| Formula | Symmetry | Method | Remark | γ_surf [J/m2] |
|---|---|---|---|---|
| orthorhombic LaCu4Si2(130) surface | No. 65 | r²SCAN | - | 1.3 |
| tetragonal SrIr4In2Ge4(213) surface | No. 121 | r²SCAN | may be polar | 1.4 |